WVO₄ [I-4m2], started as Imm2 by GGA-PBE -> magnetic moment per atom 0.43 μB/atom